## clean (111) surface of Cu2O, surface Cu atom (bonded to O, and to C of the adsorbate; 0.7 Å below the adsorbate-free surface's top heavy atom) beside reacted SiMe3Cl (split into C3H9Si (on Cu and O) and Cl (on Cu)), coverage 0.81 per nm²
r2SCAN+rVV10 results
remark: another termination may be more stable; the surface is metastable, as it has a lower form; includes a rearrangement of the slab; other products may be lower
d_Cu-O: 1.91 Å
length of the Cu-C bond to the adsorbed species: 2.31 Å